Computed values

non-crystalline Ga-Zn oxide of metal composition Ga:Zn = 1:5, Zn atom (bonded to 3 O and 1 H; to 3 O without the defect; 1.80 Å from the defect) at an O vacancy holding one H (charge -1; as H on metal; the missing O was bonded to 4 Zn; nearest metals Zn at 1.6 Å, Zn at 1.8 Å, Zn at 1.8 Å, Zn at 2.5 Å and Zn at 3.4 Å); LAK on r2SCAN geometries (remark: such values missed their lab check; a learned potential made the glass; metals trap two of the electrons, and in HSE06 such forms are almost never as stable as charge +1); ⁶⁷Zn quadrupolar coupling constant C_Q: 21.3 MHz